Computed values

Task: estimate the linear response in r²SCAN result for orthorhombic TcIrB4 (space group Pmm2, No. 25).
Answer: λ 0.65

Q: What does linear response in PBEsol give for CaLaTl2 (space group Fm-3m)?
A: The λ is 0.71.

Q: What does linear response in r²SCAN give for tetragonal ThRh2Ge2 (space group P4/nmm, No. 129)?
A: The λ is 0.71.

Q: What does linear response in PBEsol give for tetragonal ThZrSb (space group I4/mmm, No. 139)?
A: The λ is 0.30.

Q: What does linear response in PBEsol give for monoclinic LiTi2S4 (space group C2/m, No. 12)?
A: The λ is 0.38.

Q: What does linear response in r²SCAN give for tetragonal Zr2Al (space group I4/mcm, No. 140)?
A: The λ is 0.54.

Task: estimate the linear response in PBEsol result for hexagonal ZrBeB (space group P-6m2, No. 187).
Answer: λ 0.39

Q: What does linear response in r²SCAN give for orthorhombic Li3Pd2H5 (space group Immm, No. 71)?
A: The λ is 0.67.

Q: What does linear response in PBEsol give for orthorhombic KPtTl (space group Pnma, No. 62)?
A: The λ is 0.25.

Task: estimate the linear response in PBEsol result for ErNb4C5 (space group R-3m).
Answer: λ 0.76

Q: What does linear response in PBEsol give for orthorhombic Ra2Pt2Ag (space group Immm, No. 71)?
A: The λ is 0.33.

Q: What does linear response in PBEsol give for tetragonal Ti2Ir (space group I4/mmm, No. 139)?
A: The λ is 0.15.